With LAK on r2SCAN geometries, we obtain for an In atom (bonded to 6 O; 2.85 Å from the defect) at interstitial H (charge -1; as H on metal; nearest metals In at 1.8 Å, In at 2.1 Å, In at 2.8 Å, In at 2.8 Å and In at 2.8 Å) in amorphous indium gallium zinc oxide with an atomic ratio of In:Ga:Zn = 10:1:1 (remark: such values missed their lab check, which had only other elements; a learned potential made the glass; usually not the lowest form at this charge) a quadrupole coupling C_Q of ¹¹⁵In of -172 MHz.
Calculations on the gas-phase ligand exchange SiH2Cl2 + Al(N(CH3)2)3 → SiHCl2N(CH3)2 + AlH(N(CH3)2)2 with ωB97M-V//ωB97X-D3(BJ) (remark: not checked against measurements) yield a reaction enthalpy at 298 K of -2.0 kJ/mol, a Gibbs energy of reaction at 100 °C and 1 bar of -12.3 kJ/mol, a Gibbs energy of reaction at 200 °C and 1 bar of -15.0 kJ/mol, a Gibbs energy of reaction at 300 °C and 1 bar of -17.7 kJ/mol and a Gibbs energy of reaction at 400 °C and 1 bar of -20.4 kJ/mol.